First-principles data

| compound | system | method | remark | result |
|---|---|---|---|---|
| amorphous SiO2 with 4.1 OH per nm² | bis(cyclopentadienyl)cobalt adsorbed on a full inhibitor layer of (dimethylamino)trimethylsilane (bound by SiMe3(NMe2) + H* → SiC3H9* + C2H7N; 2.8 per nm²), less one molecule per cell,, 1.45 nm² cell, gas at 10 Pa | transition-state theory on r2SCAN+rVV10 | not checked against measurements; one patch of a glass that a learned potential made; the slab has a lower form; with estimated vibrations | log10 of the equilibrium fractional coverage by the intact molecule, ignoring reactions (250 °C) -6.1 |
| a-Si₃N₄ with 4.3 NH₂/nm² and 4.3 NH/nm² | MoO2Cl2 adsorbed on a full inhibitor layer of phenol (bound by phenol → C6H5O* + H*; 1.7 per nm²), 1.16 nm² cell, gas at 10 Pa | transition-state theory on optB88-vdW//r2SCAN+rVV10 | not checked against measurements; one patch of a glass that a learned potential made; the slab has a lower form; with estimated vibrations | log10 of the equilibrium fractional coverage by the intact molecule, ignoring reactions (400 °C) -2.8 |
| Ru (0001), bare | tetrakis(dimethylamido)hafnium adsorbed on a full inhibitor layer of butanoic acid (bound by nPrCOOH → C4H7O2* + ½ H2; 6.3 per nm²), less one molecule per cell,, 1.57 nm² cell, gas at 10 Pa | transition-state theory on rev-vdW-DF2//r2SCAN+rVV10 | not checked against measurements; with estimated vibrations | log10 of the equilibrium fractional coverage by the intact molecule, ignoring reactions (250 °C) -11.3 |
| clean TiN(100) surface | MoF6 adsorbed on a full inhibitor layer of ethanol (bound by EtOH → C2H5O* + ½ H2; 6.7 per nm²), less one molecule per cell,, 1.78 nm² cell, gas at 10 Pa | transition-state theory on rev-vdW-DF2//r2SCAN+rVV10 | not checked against measurements; with estimated vibrations | log10 of the equilibrium fractional coverage by the intact molecule, ignoring reactions (400 °C) 0.0 |
| amorphous Al₂O₃ surface bearing 7.2 OH groups per nm² | Mo(CO)6 adsorbed on a full inhibitor layer of pyridine (bound by pyridine → pyridine*; 0.9 per nm²), 1.11 nm² cell, gas at 10 Pa | transition-state theory on optB88-vdW//r2SCAN+rVV10 | not checked against measurements; one patch of a glass that a learned potential made; the slab has a lower form; with estimated vibrations | log10 of the equilibrium fractional coverage by the intact molecule, ignoring reactions (250 °C) -3.4 |
| bare W(110) | tetrakis(dimethylamido)molybdenum adsorbed on a full inhibitor layer of butanethiol (bound by BuSH → C4H9* + S* + ½ H2; 2.7 per nm²), less one molecule per cell,, 1.48 nm² cell, gas at 10 Pa | transition-state theory on r2SCAN+rVV10 | not checked against measurements; it binds more strongly between the inhibitors; rates may be too high at low temperature; with estimated vibrations | log10 of the equilibrium fractional coverage by the intact molecule, ignoring reactions (250 °C) -4.2 |
| AlN(0001), with NH2 on three in four of the top Al atoms and NH3 on the rest, carrying the product of N-H* + Mo(NtBu)2(NMe2)2 → N-Mo(NtBu)2(NMe2)* + HNMe2 | H2 adsorbed, 1.00 nm² cell, gas at 10 Pa | transition-state theory on ωB97M-V//r2SCAN+rVV10 | not checked against measurements; the polar slab has an unscreened field; the precursor's own reaction is doubtful | log10 of the equilibrium fractional coverage by the intact molecule, ignoring reactions (250 °C) -6.1 |
| bare Cu(111) | methoxo(methyl)bis(methylcyclopentadienyl)hafnium adsorbed on a full inhibitor layer of acetic acid (bound by AcOH → C2H3O2* + ½ H2; 6.7 per nm²), 1.48 nm² cell, gas at 10 Pa | transition-state theory on r2SCAN+rVV10 | not checked against measurements; with estimated vibrations | log10 of the equilibrium fractional coverage by the intact molecule, ignoring reactions (250 °C) -10.0 |